First-principles data

HfNbS2Te2 [P2/m], sheet, 2 layers / LDA / calculated energy band gap 0.0 eV